Simulation summary

[r2SCAN, Reuss's bound at 300 K] orthorhombic Mo4Ni3Al5B4 [No. 47]: Reuss bulk modulus at 300 K by r2SCAN = 204.3 GPa
[r2SCAN meta-GGA] Sc3BBi [Pm-3m]: density = 5.76 g/cm³, energy above competing phases = 15 meV/atom, cohesive energy = 4.76 eV/atom, states at Fermi level = 0.56 per eV per atom
[rev-vdW-DF2] tetragonal Sr2CuO2Cl2 [No. 139]: density = 4.62 g/cm³, energy above competing phases = -20 meV/atom, states at Fermi level = 0.12 per eV per atom
[r2SCAN meta-GGA] CaBeGe [P4/nmm]: density = 3.62 g/cm³, energy above competing phases = 61 meV/atom, cohesive energy = 3.70 eV/atom, states at Fermi level = 0.10 per eV per atom